First-principles data

| formula | symmetry | case | theory | remark | result |
|---|---|---|---|---|---|
| NbO4V | Cmm2, no. 35 | (1 0 0) facet, 9.9 Å thin film | HISS | - | DOS within ~0.2 eV of EF 0.096 states/eV per atom; spin polarisation near the Fermi level 31.00 %; largest local magnetic moment (spin contribution) 1.658 μB |
| YPtAg | - | (010) film, about 14 Å thick (on the ordered crystal's own axes), with Lu for the outermost Y | TM | - | DOS within ~0.2 eV of EF 0.429 states/eV per atom |
| AuLaZn2 | Cmcm, no. 63 | (0 0 1) facet, 13.5 Å thin film | BEEF-vdW | - | DOS within ~0.2 eV of EF 0.745 states/eV per atom |
| AuInSb | F-43m, no. 216 | (1 1 0) facet, 11.8 Å thin film | r2SCAN meta-GGA | - | DOS within ~0.2 eV of EF 0.489 states/eV per atom |
| Ti6ZnTe2 | P-62m | (10-10) surface, 18.3 Å film | HSE06 hybrid DFT | - | DOS within ~0.2 eV of EF 0.497 states/eV per atom |
| Al4IrNi2Rh | R-3m, no. 166 | - | r2SCAN+rVV10 | - | DOS within ~0.2 eV of EF 0.546 states/eV per atom |
| C5Hf4Zr | I4/mmm, no. 139 | (1 1 0) facet, 6.9 Å thin film | DFT (PBEsol) | - | DOS within ~0.2 eV of EF 0.189 states/eV per atom |
| trinickel boride | Cmcm, no. 63 | (1 0 0) facet, 6.8 Å thin film | DFT (PBEsol) | - | DOS within ~0.2 eV of EF 0.975 states/eV per atom |
| CZr3 | - | (11-20) slab, ca. 8 Å thick, outermost zirconium exchanged for tantalum | DFT (PBEsol) | - | DOS within ~0.2 eV of EF 1.175 states/eV per atom |
| HfN2TiZr2 | Amm2, no. 38 | (0 1 0) facet, 11.4 Å thin film | DFT (PBEsol) | - | DOS within ~0.2 eV of EF 0.819 states/eV per atom |
| Cr2O6Te | - | (001) slab, ca. 9 Å thick, outermost oxygen exchanged for selenium | DFT (PBEsol) | - | DOS within ~0.2 eV of EF 0.446 states/eV per atom; spin polarisation near the Fermi level 16.19 %; largest local magnetic moment (spin contribution) 2.338 μB |
| Al3Co2PtZr3 | P-62m, no. 189 | - | rVV10 | - | DOS within ~0.2 eV of EF 0.589 states/eV per atom |
| MoRhTaTi | F-43m, no. 216 | - | optB86b-vdW | - | DOS within ~0.2 eV of EF 0.503 states/eV per atom; mean magnitude of the group velocity on the Fermi surface 3.417 10⁵ m/s |
| Ge4MoRu | P21/m, no. 11 | (1 0 0) facet, 6.3 Å thin film | OFR2 | - | DOS within ~0.2 eV of EF 0.672 states/eV per atom |
| Th2Al2C3 | Pnnm | (010) surface, 17.3 Å film | optB86b-vdW | - | DOS within ~0.2 eV of EF 0.251 states/eV per atom |
| In2OSc4 | I4/mmm, no. 139 | (0 0 1) facet, 22.6 Å thin film | v2-sregTM | - | DOS within ~0.2 eV of EF 0.530 states/eV per atom |
| PdTa4 | Fmmm, no. 69 | - | DFT (PBEsol) | - | DOS within ~0.2 eV of EF 1.034 states/eV per atom; Voigt–Reuss–Hill shear modulus 54.52 GPa; Hill-averaged Young's modulus 150.6 GPa; Voigt-Reuss-Hill Poisson ratio ν_VRH 0.381; vL (polycrystal) 4.176 km/s; polycrystalline shear wave velocity 1.832 km/s |
| CO2Zr6 | - | (10-10) slab, ~15 Å thick, indexed on the ordered crystal's axes, outermost O replaced by S | DFT (PBEsol) | - | DOS within ~0.2 eV of EF 0.879 states/eV per atom |
| PdSi2Zr2 | Immm, no. 71 | (1 0 0) facet, 3.8 Å thin film | HSE06 hybrid DFT | - | DOS within ~0.2 eV of EF 0.718 states/eV per atom |
| Ta2W4Mo | Cm | (010) surface, 6.7 Å film | HSE06 hybrid DFT | - | DOS within ~0.2 eV of EF 0.707 states/eV per atom |
| Ni5GeAs2 | - | (001) film, about 11 Å thick (on the ordered crystal's own axes), with P for the outermost As | HSE12s+SOC | - | DOS within ~0.2 eV of EF 0.358 states/eV per atom |
| Mg3TiNi4 | P4/mmm | - | DFT (PBEsol) | - | DOS within ~0.2 eV of EF 0.663 states/eV per atom; Voigt–Reuss–Hill shear modulus 46.89 GPa; Hill-averaged Young's modulus 122.5 GPa; elastic stiffness constant C11 148.5 GPa; elastic stiffness constant C12 94.59 GPa; elastic stiffness constant C13 86.00 GPa |
| RhSnY2 | P21/m, no. 11 | - | r2SCAN meta-GGA | - | DOS within ~0.2 eV of EF 0.440 states/eV per atom |
| AgAl | P4/mmm, no. 123 | - | rMS-RPBEl | - | DOS within ~0.2 eV of EF 0.336 states/eV per atom |
| As2MgNi4 | P42/mnm, no. 136 | (0 0 1) facet, 7.3 Å thin film | r2SCAN meta-GGA | - | DOS within ~0.2 eV of EF 0.906 states/eV per atom |
| Se8Sn2TaZr | P2/m, no. 10 | freestanding sheet, 2-layer | rMS-RPBEl | doubtful: the cells may differ in a second way, such as a distortion that only some of them made, so their differences needn't come from the stated change | DOS within ~0.2 eV of EF 0.154 states/eV per atom |
| TiTaMo2 | Cmcm | (010) surface, 8.9 Å film | r2SCAN+SOC | - | DOS within ~0.2 eV of EF 1.040 states/eV per atom |
| AlCoFe4 | - | (110) slab, film thickness ~8 Å | r2SCAN meta-GGA | - | DOS within ~0.2 eV of EF 0.519 states/eV per atom; spin polarisation near the Fermi level -40.38 %; largest local magnetic moment (spin contribution) 2.978 μB |
| Hf3Si2 | - | (101) slab, ca. 8 Å thick, outermost hafnium exchanged for tantalum | DFT (PBEsol) | - | DOS within ~0.2 eV of EF 0.723 states/eV per atom |
| Au6Ba2GaZn | R-3m, no. 166 | (10-10) facet, 7.9 Å thin film | DFT (PBEsol) | - | DOS within ~0.2 eV of EF 0.390 states/eV per atom |
| GST-124 | R-3m, no. 166 | - | DFT (PBEsol) | - | DOS within ~0.2 eV of EF 0.329 states/eV per atom |
| Al5Ni4Ta | P4/mmm, no. 123 | (1 1 0) facet, 6.0 Å thin film | r2SCAN meta-GGA | doubtful | DOS within ~0.2 eV of EF 0.563 states/eV per atom |